Computed values

With DFT-r2SCAN, we obtain for a Ga atom (bonded to 4 O; 3.87 Å from the defect) at an O vacancy (charge 0; the missing O was bonded to 1 In, 1 Ga and 2 Zn; nearest metals In at 1.7 Å, Zn at 1.9 Å, Zn at 2.1 Å, Ga at 2.6 Å and In at 3.3 Å) in amorphous InGaZnO4 (a-InGaZnO4) (remark: not checked against measurements; a learned potential made the glass; with the core hole its sign may differ) an initial-state contribution to the Ga 1s binding energy shift from the average over Ga atoms in the defect-free film of 0.79 eV and a Ga 1s BE shift (initial state only, same atom, defective minus pristine) of 0.06 eV.